## B2 NiBe
DFT (PBE) results
shear modulus: 52 GPa
Young's modulus: 141 GPa
experiment: Young's modulus 186 GPa (B2)

## MnIr2B3 (P-62m)
DFT (r2SCAN) results
shear modulus: 132 GPa
Young's modulus: 345 GPa

## V2CH2 (P-3m1)
DFT (r2SCAN) results
shear modulus: 140 GPa
Young's modulus: 349 GPa

## Zr3Fe3Ga2Si (P-62m)
DFT (PBE) results
shear modulus: 78 GPa
Young's modulus: 195 GPa

## TlCuHfTe3 (P21/m)
r2SCAN+rVV10 results
shear modulus: 16 GPa
Young's modulus: 42 GPa

## CaGdCu2Ge2 (P-3m1)
DFT (r2SCAN) results
shear modulus: 41.1 GPa
Young's modulus: 104 GPa

## MgZn2-type W2Ni3Si
DFT (PBE) results
shear modulus: 140.9 GPa
Young's modulus: 360 GPa

## K3Au3Bi2 (P-3m1)
r2SCAN+rVV10 results
shear modulus: 5 GPa
Young's modulus: 13 GPa

## CaYRh4Ge4 (P4/mmm)
DFT (r2SCAN) results
shear modulus: 67 GPa
Young's modulus: 171 GPa

## Gd4W4Os11 (R-3m)
DFT (r2SCAN) results
shear modulus: 77 GPa
Young's modulus: 208 GPa

## NdZn (Pm-3m)
DFT (r2SCAN) results
shear modulus: 29 GPa
Young's modulus: 75 GPa

## Ni2IrSi (I4/mcm)
DFT (r2SCAN) results
shear modulus: 79 GPa
Young's modulus: 214 GPa

## YbAuGe (P63/mmc)
DFT (r2SCAN) results
shear modulus: 37 GPa
Young's modulus: 96 GPa

## CaPtSi (P213)
DFT (r2SCAN) results
shear modulus: 23 GPa
Young's modulus: 64 GPa

## BeB4 (Cmc21)
DFT (PBE) results
shear modulus: 193 GPa
Young's modulus: 449 GPa

## B1 ThSe
DFT (r2SCAN) results
shear modulus: 30 GPa
Young's modulus: 82 GPa